Simulation summary

According to r2SCAN + spin-orbit coupling, intermetallic RhPt5 in Cmmm, #65 has a magnetocrystalline anisotropy constant of 1.04 MJ/m³, a magnetic anisotropy energy (MAE) of 0.59 meV per magnetic atom and a magnetic anisotropy field H_K of 6.7 T.
At the r2SCAN + spin-orbit coupling level, FeCrF6 (iron chromium fluoride) in R-3, #148 shows a magnetocrystalline anisotropy constant of -0.11 MJ/m³ and a magnetic anisotropy energy (MAE) of -0.032 meV per magnetic atom.
According to r2SCAN + spin-orbit coupling, VMnGe in Pnma has a magnetocrystalline anisotropy constant of 0.35 MJ/m³, a magnetic anisotropy energy (MAE) of 0.047 meV per magnetic atom, a magnetic anisotropy field H_K of 1.6 T, a hardness parameter κ of 1.21 and a theoretical maximum energy product of 60 kJ/m³.
According to r2SCAN + spin-orbit coupling, intermetallic Ni5Pd3 in P4/mmm, #123 has a magnetocrystalline anisotropy constant of -0.42 MJ/m³ and a magnetic anisotropy energy (MAE) of -0.052 meV per magnetic atom.
At the r2SCAN + spin-orbit coupling level, Co7Ir3 in Amm2 shows a magnetocrystalline anisotropy constant of 0.75 MJ/m³, a magnetic anisotropy energy (MAE) of 0.080 meV per magnetic atom, a magnetic anisotropy field H_K of 1.3 T, a hardness parameter κ of 0.66 and a theoretical maximum energy product of 427 kJ/m³.
According to r2SCAN + spin-orbit coupling, Fe2AuO in Ima2 has a magnetocrystalline anisotropy constant of 0.050 MJ/m³ and a magnetic anisotropy energy (MAE) of 0.0083 meV per magnetic atom.
At the r2SCAN + spin-orbit coupling level, CsFe3(SeO3)2F6 in P-3m1, #164 shows a magnetocrystalline anisotropy constant of -0.049 MJ/m³ and a magnetic anisotropy energy (MAE) of -0.028 meV per magnetic atom.
At the r2SCAN + spin-orbit coupling level, intermetallic Y3NbFe8 in R3m, #160 shows a magnetocrystalline anisotropy constant of 0.14 MJ/m³, a magnetic anisotropy energy (MAE) of 0.019 meV per magnetic atom, a magnetic anisotropy field H_K of 0.42 T, a hardness parameter κ of 0.49 and a theoretical maximum energy product of 149 kJ/m³.